DFT results

| crystal | space group | case | theory | remark | result |
|---|---|---|---|---|---|
| diamond (C) | - | N at an interstitial site (N(i)), charge state q = 0, spin S = 1/2 | r2SCAN + T-matrix | not checked against measurements; leaves out scattering by the defect's spin or reorientation | lowest phonon resonance frequency (sharp or broad resonance) in the scattering phase shifts 11 THz |
| rearranged clean β-Si3N4(0001) following N → 3 Br substitution at 2.7 sites/nm² | - | surface unit cell of 1.50 nm² | r2SCAN+rVV10 | a rebuilt layer, which a real surface needn't reach; from a provisional projection | mean ICOHP for Br-Si pairs where the added Br binds to 1 Si -6.96 eV; mean ICOBI per Br–Si bond, added Br with 1 Si neighbors 0.92 |
| bare α-Al2O3(0001) | - | N atom (bonded to 2 C and Ta; one of 3 alike) of intact adsorbed Ta(NMe2)5, coverage 0.73 per nm² | r2SCAN+rVV10 | partly dissociated, with a bond stretched by over 18%; at best metastable, as a reacted form is lower | shortest N-C bond distance 1.44 Å; longest N–C bond length 1.45 Å; internuclear distance of the nitrogen-tantalum bond 1.95 Å; Δz above the uppermost heavy atom of the adsorbate-free surface 3.7 Å |
| SiH2Cl2 adsorbed on the N(CH3)2-precovered Si-terminated NbSi2(10-12) surface (3.9 N(CH3)2/nm²) | - | 1.53 nm² surface supercell | optB88-vdW//rev-vdW-DF2 | the same calculation in rev-vdW-DF2 missed its lab check on clean surfaces; an adsorbed state may be short-lived; it may split as it lands; it binds differently on the clean surface | change in E_ads with respect to the pristine surface (positive = less strongly bound) 0.31 eV |
| α-cristobalite SiO2(101) with 4.9 single silanols per nm² | - | O atom (in Cl2H2O2W; bonded to H and W; accepting an H bond from O; one of 2 alike) of the adsorbed product of the step O-WCl3(OH)* + H2O → O-WCl2(OH)2* + HCl (earlier: WCl5 binds at O-H and loses Cl as HCl, then H2O replaces the grafted group's Cl with OH, releasing HCl), coverage 0.61 per nm² | r2SCAN on r2SCAN+rVV10 geometries | the product may have lower forms | Bader charge on O in the ground state -1.17 e; q_Bader(O) with the core hole (hole charge included) -0.81 e; extra electrons in the adsorbate's Bader volumes with the core hole relative to the ground state (overestimate of charge transfer) 0.18; max–min spread in initial-state O 1s chemical shifts among like atoms 0.11 eV |
| non-crystalline In-Ga oxide of metal composition In:Ga = 3:1 | - | O atom (neighbours In at 2.08 Å (which has 5 O), In at 2.12 Å (5 O), In at 2.12 Å (5 O); 2.68 Å from the defect) at an O vacancy (charge +2; the missing O was bonded to 3 In; nearest metals In at 2.4 Å, In at 2.6 Å, In at 2.8 Å, In at 2.8 Å and Ga at 2.9 Å) | HSE06 ΔSCF on r2SCAN geometries | not checked against measurements; a learned potential made the glass; without the cell's charged background, about 0.2 eV higher per unit of positive charge | O 1s core-level binding energy shift relative to the O average in the defect-free film 0.11 eV |
| 4H-SiC | P6_3mc, No. 186 | N-Sc pair (N(C)–Sc(Si)), 4H polytype, charge 0, on the C site with 4 Si at 1.88 to 1.90 Å and the Si site with 4 C at 1.88 to 1.89 Å, atom: Sc with 3 C at 2.10 to 2.14 Å and 1 N at 2.11 Å, part of the defect | r2SCAN meta-GGA | - | ground-state Bader charge of Sc 1.74 e |
| HfO2 | Pca21 | Al on Hf's site next to Y on Hf's site, in its lowest form at each charge | r2SCAN meta-GGA | its two charges lie on unlike sites or axes; not checked against measurements | (-2/0) level relative to the valence band maximum 0.60 eV; pressure coefficient of the (0/-2) charge transition level with respect to the valence band edge -6 meV/GPa; d[E_C − ε(0/-2)]/dP 17 meV/GPa |